Computed values

rhombohedral Mg2TiSiO6 (space group R3) (-1% uniaxial strain along [1-100]) was studied in PBE, where its mean transverse strain equals 0.282 %.

Within PBE, V4CP2 (space group P-62m) (-4.5% uniaxial strain along [11-20]) is found to have a mean transverse strain of 1.321 %.

trigonal CrMoN2 (space group P-3m1) (+0.75% uniaxial strain along [1-100]) was studied in PBEsol, where its mean transverse strain equals -0.174 %.

Within PBE, rhombohedral Al3Ni2 (space group R-3m) (+2% uniaxial strain along [0001]) is found to have a mean transverse strain of -0.708 %.

Within PBEsol, tetragonal Cu2MnGaSe4 (space group I-4) (+0.5% uniaxial strain along [001]) is found to have a mean transverse strain of -0.210 %.

Within r2SCAN, hexagonal ZrSiC2 (space group P6_3mc) (-0.75% uniaxial strain along [0001]) is found to have a mean transverse strain of 0.192 %.

trigonal ordered Sc0.5Al0.5N (space group P3m1) (+2.4% uniaxial strain along [11-20]) was studied in PBE, where its mean transverse strain equals -0.882 %.

Hf2Zr3N5 (space group R-3m) (-2.4% uniaxial strain along [1-100]) was studied in PBEsol, where its mean transverse strain equals 0.705 %.

Within PBE, rhombohedral CrMn3Ge4 (space group R3) (-3.6% uniaxial strain along [0001]) is found to have a mean transverse strain of 1.208 %.

hexagonal ordered W0.5Mo0.5S2 (space group P-6m2) (-1% uniaxial strain along [11-20]) was studied in PBE+D3(BJ), where its mean transverse strain equals 0.172 %.

sellaite (MgF2) (-0.8% uniaxial strain along [110]) was studied in PBE, where its mean transverse strain equals 0.123 %.

tetragonal ordered InP0.5As0.5 (space group I-42d) (+1% uniaxial strain along [001]) was studied in PBE, where its mean transverse strain equals -0.347 %.

Within r²SCAN+D3(BJ), rhombohedral ordered In0.5Ga0.5S0.5Se0.5 (space group R3m) (-3% uniaxial strain along [11-20]) is found to have a mean transverse strain of 0.745 %.

Within PBEsol, rhombohedral Ta3WC4 (space group R-3m) (-1% uniaxial strain along [0001]) is found to have a mean transverse strain of 0.293 %.

trigonal Ga2AlPAs2 (space group P3m1) (+1.2% uniaxial strain along [0001]) was studied in PBE, where its mean transverse strain equals -0.209 %.

tetragonal Ag6InSn (space group P4/mmm) (-2% uniaxial strain along [001]) was studied in PBEsol, where its mean transverse strain equals 0.938 %.